According to r2SCAN+rVV10, tetragonal (P42/nmc) HfO2 with Ca on 3.12% of the cation sites, compensating vacancies on 1.56% of the O sites and uncompensated vacancies on 3.12% of the O sites (stress-free, one quasi-random Hf31CaO61 cell) (remark: the tetragonal cell is distorted, and is tetragonal only on average) has a mean atomic charge of Ca from Bader analysis of 1.59 e, a mean atomic charge of Hf from Bader analysis of 2.65 e and a mean atomic charge of O from Bader analysis of -1.37 e.